chlorinated monoclinic HfO2(-111), with 2.3 terminal Cl and 6.9 bridging Cl per nm², recoil ejection of HfCl3 from the surface, kick along the outward normal to the group HfCl3 as a whole with ligands that it shared with its neighbours, which has 4 Hf-O and 5 Cl-Hf bonds to the surface and whose Hf lies 2.16 Å below the highest atom, 1.31 nm² cell at 0 K, one trajectory after a recoil of 17.21 eV / r2SCAN molecular dynamics (remark: may be off, as the trajectory didn't conserve energy well) / vertical displacement of HfCl₃ at 15.9 fs: 0.53 Å / vertical displacement of HfCl₃ at 32.57 fs: 1.03 Å / vertical displacement of HfCl₃ at 52.89 fs: 1.56 Å / vertical displacement of HfCl₃ at 73.44 fs: 2.05 Å / vertical displacement of HfCl₃ at 97.57 fs: 2.55 Å / vertical displacement of HfCl₃ at 124.53 fs: 3.02 Å